DFT results

According to r2SCAN+rVV10 with HSE06 band edges, the Ca$_{2}$SnO$_{4}$ (010) (Pbam)/CaO (100) (Fm$\bar{3}$m) interface has a valence-band edge of the film above that of the substrate of -0.147 eV and a conduction-band edge of the film above that of the substrate of -0.984 eV.
At the r2SCAN+rVV10 with HSE06 band edges level, the AlP (100) (F$\bar{4}$3m)/Cu$_{2}$ZnSiTe$_{4}$ (001) (I$\bar{4}$2m) interface shows a valence-band edge of the film above that of the substrate of -0.860 eV and a conduction-band edge of the film above that of the substrate of 0.527 eV.
According to r2SCAN+rVV10 with HSE06 band edges, the InNbO$_{4}$ (110) (P2/c)/GeTe (110) (Fm$\bar{3}$m) interface has a valence-band edge of the film above that of the substrate of -3.95 eV and a conduction-band edge of the film above that of the substrate of 0.639 eV.
At the r2SCAN+rVV10 with HSE06 band edges level, the TiS$_{3}$ (001) (P2$_{1}$/m)/Bi$_{2}$MgO$_{6}$ (110) (P4$_{2}$/mnm) interface shows a valence-band edge of the film above that of the substrate of 0.968 eV and a conduction-band edge of the film above that of the substrate of 0.985 eV.
At the r2SCAN+rVV10 with HSE06 band edges level, the YPtSb (100) (F$\bar{4}$3m)/TaON (11$\bar{1}$) (P2$_{1}$/c) interface shows a valence-band edge of the film above that of the substrate of 3.10 eV and a conduction-band edge of the film above that of the substrate of 0.665 eV.
At the r2SCAN+rVV10 with HSE06 band edges level, I-4 Hg2GeSe4(001) on I-42d CdGeAs2(100) shows a valence-band edge of the film above that of the substrate of -1.42 eV and a conduction-band edge of the film above that of the substrate of -0.756 eV.
At the r2SCAN+rVV10 with HSE06 band edges level, Im-3 CoSb3(110) on F-43m YNiBi(110) shows a valence-band edge of the film above that of the substrate of -0.0921 eV and a conduction-band edge of the film above that of the substrate of 0.483 eV.
According to r2SCAN+rVV10 with HSE06 band edges, the MoO$_{3}$ (100) (Pnma)/CaSe (100) (Fm$\bar{3}$m) interface has a valence-band edge of the film above that of the substrate of -2.28 eV and a conduction-band edge of the film above that of the substrate of -1.92 eV.
At the r2SCAN+rVV10 with HSE06 band edges level, Fd-3m Y2Ti2O7(110) on Cc Cu2SiS3(010) shows a valence-band edge of the film above that of the substrate of -2.78 eV and a conduction-band edge of the film above that of the substrate of -0.789 eV.
At the r2SCAN+rVV10 with HSE06 band edges level, the CaMg$_{2}$As$_{2}$ (10$\bar{1}$1) (P$\bar{3}$m1)/InS (010) (Pnnm) interface shows a valence-band edge of the film above that of the substrate of 0.664 eV and a conduction-band edge of the film above that of the substrate of 0.619 eV.
According to r2SCAN+rVV10 with HSE06 band edges, the Si$_{2}$N$_{2}$O (100) (Cmc2$_{1}$)/Bi$_{2}$O$_{3}$ (010) (P2$_{1}$/c) interface, lattice match 2 has a valence-band edge of the film above that of the substrate of -1.21 eV and a conduction-band edge of the film above that of the substrate of 2.38 eV.
According to r2SCAN+rVV10 with HSE06 band edges, the BaTiO$_{3}$ (11$\bar{2}$0) (R3m)/BaSnO$_{3}$ (100) (Pm$\bar{3}$m) interface, lattice match 2 has a valence-band edge of the film above that of the substrate of -1.09 eV and a conduction-band edge of the film above that of the substrate of -0.00593 eV.